Calculated properties

Ge(111) terminated with 1 ML H (one per top Ge atom) and loaded with 3.2 HCl/nm² (simulation cell with a 1.25 nm² cross-section parallel to the surface) was studied in r²SCAN+rVV10 (remark: a rebuilt layer, which a real surface needn't reach; from a provisional projection), where its ⟨ICOHP⟩ of intact Ge–Ge back bonds, before modification, surface Ge sites taking up 1 added Cl equals -5.29 eV and its mean ICOHP of the intact Ge–Ge back bonds after modification, for surface Ge bonded to 1 added Cl equals -5.34 eV.